{"compound": "the reaction H2O* + I* → HI* + OH* on Ru(0001)", "method": "harmonic transition-state theory on optB88-vdW//rev-vdW-DF2", "remark": "the same calculation in rev-vdW-DF2 missed its lab check on barriers", "log10 of the forward rate constant in s⁻¹ at 200 °C, per site at unit coverages": -5.8, "log10 of the forward rate constant in s⁻¹ at 300 °C, per site at unit coverages": -2.7, "log10 of the forward rate constant in s⁻¹ at 400 °C, per site at unit coverages": -0.5, "log10 of the reverse reaction rate per site in s⁻¹ at unit coverages and 300 °C": 12.4}
{"compound": "the reaction N2H4* → 2 NH2* on Mo(110) precovered with 1.7 PhEt per nm²", "system": "1.75 nm² cell, PhEt: ethylbenzene", "method": "harmonic transition-state theory on rev-vdW-DF2", "remark": "this method missed its lab check on clean surfaces' barriers; the search may have missed a lower arrangement of the layer", "log10 of the forward rate constant in s⁻¹ at 200 °C": 10.8, "log10 of the forward rate constant in s⁻¹ at 300 °C": 11.3, "log10 of the forward rate constant in s⁻¹ at 400 °C": 11.6, "log10 of the reverse reaction rate per site in s⁻¹ at unit coverages and 300 °C": -14.0}